Calculated properties

A Ru vacancy (V(Ru)) in Ru (space group P63/mmc) was studied in RPBE (remark: the same calculation in r2SCAN missed its lab check on diffusion in compounds, but not in pure metals), where its formation energy equals 2.70 eV.